Task: estimate the revPBE result for CPb2O6 in C2.
Answer: E_f -0.62 eV atom⁻¹

Task: estimate the PW91 result for Al₂TaNbO₈ in Cm, monoclinic (remark: doubtful: it includes the strain energy of another functional's geometry).
Answer: E_f -3.05 eV atom⁻¹